First-principles data

r2SCAN gives a neutral potassium vacancy in RbK₂Ag₃Sb₂ in R3̄m (supercell of 32 atoms) a mean outward shift of the defect site's first shell of neighbours of -0.056 Å and a largest shift of a host atom of 0.288 Å.
LDA gives a (0 1 0) slab of Ca₂MnBiO₆ in C2/m (t_film = 11.1 Å) (remark: not the ground state; doubtful) a work function of 5.09 eV.
PBEsol predicts that a (101̄1) slab of LaAg₈Te₆ in R3̄ (t_film = 12.6 Å) has a density of states within about 0.2 eV of the Fermi level of 0.353 states/eV per atom.
HSE06 predicts that a (0 0 1) slab of NiPt in I4₁/amd (t_film = 3.8 Å) has a net moment of 0.73 μB per atom.
PBEsol predicts that a substitutional aluminum impurity at the lead site (site 2 of 3) in Pb₃Sn₂HgTe₆ in Pm (sublattice concentration 1/6) has a substitution energy of 0.21 eV.
PBEsol predicts that a neutral sulfur vacancy (site 2 of 2) in Zn₇S₃Te₄ in Imm2 (28-atom simulation cell, with respect to the elemental phases) has a defect formation energy of 3.35 eV.
HSE06 predicts that In₂Al₂BAs₅ in Cm has a mean distance from As to its nearest neighbour of 2.269 Å.
PBEsol predicts that Na5HCl4 in R-3m has an elastic constant C13 of 15.87 GPa, an elastic constant C33 of 41.36 GPa, an elastic constant C44 of 16.86 GPa, a Poisson's ratio (Hill average) of 0.264, a longitudinal speed of sound in a polycrystal of 4.539 km/s and a transverse speed of sound in a polycrystal of 2.570 km/s.
PBEsol predicts that a (0 1 0) slab of Ga₃NAsSb in Cm (t_film = 7.6 Å) has an ionization potential of 4.96 eV.
MACE-MPA-0 (machine-learned potential) gives a (1 1 0) slab of HfPtNiIn in F4̄3m (t_film = 11.3 Å) a surface energy of 1.16 J/m².
HSE06 gives a (1 0 0) slab of SrCa₂Ga₂ in I4/mmm (t_film = 14.5 Å) a work function of 2.74 eV.
r2SCAN predicts that a (0 1 0) slab of Mg₂ZnSi in Amm2 (t_film = 7.8 Å) has a surface energy of 0.94 J/m².
HSEsol gives Cs₂TiP₂ in Ibam a calculated widest gap near the Fermi level of 0.974 eV and a calculated gap between filled and empty levels of 0.974 eV.
HSE06 predicts that SrPt3Ga4 in P4/mmm has an energy of formation of -0.83 eV per atom.
HSEsol gives a substitutional indium impurity at the tin site in Sc₃Pd₂NiSn₃ in P31m (sublattice concentration 1/9) a density of states within about 0.4 eV of the Fermi level of 0.254 states/eV per atom.
r2SCAN gives La₂CoSiGe in Cm an energy of formation of -0.66 eV per atom.
HSE06 predicts that Mn substituting for Si in FeSi-type RuSi in P213 (1 in 16) (remark: doubtful: it includes the strain energy of another functional's geometry) has a substitution energy of 2.18 eV.
r2SCAN gives Ta substituting for Nb (6-fold site) in Nb3Si2 in P4/mbm (1 in 18) a lattice constant a of 6.726 Å, a lattice constant c of 3.509 Å, a mean distance from the doped site to its 6 nearest neighbours of 2.655 Å and a change in volume per atom of -0.084 %.
r2SCAN+D3(BJ)-ATM gives the (100) surface of Mg4PtCu in I422 (9.6 Å film) a work function of 3.37 eV.
HSE06 gives a (112̄0) slab of InBiTe₂ in R3̄m (t_film = 9.0 Å) (remark: doubtful: it includes the strain energy of another functional's geometry) a surface energy of 0.24 J/m².
optPBE-vdW predicts that a 2D sheet of NiO₂ in P6₃mc (4-layer) has an electron affinity of 7.39 eV.
PBEsol gives a substitutional palladium impurity at the yttrium site (15-fold site) in Mn5Si3-type Y₅Si₃ (sublattice concentration 1/20) a density of states within about 0.4 eV of the Fermi level of 0.677 states/eV per atom.
HSE06 gives a (112̄0) slab of Cd₄ZnS₄Se in R3m (t_film = 6.1 Å) a mean distance to the nearest neighbour of 2.441 Å, a distance between the film's outermost nuclei of 4.395 Å and a shortest distance between two atoms of 2.261 Å.
HSE06 gives neutral interstitial hydrogen in NbW₅Mo₂ in C2/m (24-atom simulation cell, with respect to the elemental phases) (remark: doubtful: it includes the strain energy of another functional's geometry) a defect formation energy of 0.38 eV.
PBEsol predicts that a (112̄0) slab of Pb₃Sn₂Se₄Te in R3m (t_film = 8.6 Å) has an ionization potential of 4.56 eV.
r2SCAN gives a substitutional tin impurity at the germanium site in Y₅Ge₃ in P6₃/mcm (sublattice concentration 1/12) a density of states within about 0.4 eV of the Fermi level of 0.532 states/eV per atom.
r2SCAN predicts that Ruddlesden-Popper Sr₂HfO₄ in I4/mmm has a volume of 15.2 Å³ per atom.
PBEsol predicts that Fe₃PtNi₂ in P4/mmm has a density of states within about 0.2 eV of the Fermi level of 0.690 states/eV per atom, a spin polarisation near the Fermi level of -46.32 %, a shear modulus (Hill average) of 107.2 GPa, a Young's modulus (Hill average) of 276.8 GPa, an elastic constant C11 of 421.7 GPa and an elastic constant C12 of 77.27 GPa.
PBEsol+DMFT gives the (100) surface of Y2Pd2Cu3 in C2/m (8.9 Å film) a largest lasting moment of a d shell in the paramagnet of 0.010 μB, a largest instantaneous moment of a d shell of 0.637 μB and a mass enhancement of the quasiparticles of 1.001.
MS2 predicts that a (0 0 1) slab of rock-salt NaCl (t_film = 5.6 Å) has a surface energy of 0.18 J/m². As measured, it has a surface energy of 0.3 J/m² ((001) face, extrapolated to 0 K, cleavage or contact angle).
LDA gives a neutral germanium vacancy (site 3 of 7) in Ge₁₁Si in R3 (supercell size: 48 atoms, chemical potential limit: Si-rich) (remark: doubtful: it includes the strain energy of another functional's geometry) a defect formation energy of 2.55 eV.
HSE06 gives a (0 0 1) slab of AgZn₄ in C2/m (t_film = 16.5 Å) (remark: doubtful) a density of states within about 0.2 eV of the Fermi level of 0.218 states/eV per atom.